First-principles data

Calculations on interstitial Ar in HoY3Fe4Ge8O28 (space group P1) with r²SCAN+U (remark: 4f moments left out) yield an Ar–host binding energy for a single guest atom of -2.97 eV, a volume change on inserting one Ar atom of 18.9 Å³ and a change in total magnetization of the cell upon insertion of one Ar atom of 0.00 Bohr magnetons.

With r2SCAN meta-GGA, we obtain for an interstitial argon atom (Ar(i)) in monoclinic Y3Zn7Ga4 (space group C2/m) (remark: with the framework broken) an Ar–host binding energy for a single guest atom of -4.99 eV.

With r²SCAN+rVV10, we obtain for an interstitial argon atom (Ar(i)) in cubic Mg3ZnTe4 (space group P-43m) an Ar–host binding energy for a single guest atom of -1.82 eV, a volume change on inserting one Ar atom of 24.6 Å³ and a change in total magnetization of the cell upon insertion of one Ar atom of 0.00 Bohr magnetons.